Calculations on orthorhombic Sc₂Ga₃N₅ (scandium gallium nitride) (Imm2) (lattice parameters set to Sc₂Al₃N₅ values) with DFT (r2SCAN) yield a computed Eg of 2.87 eV.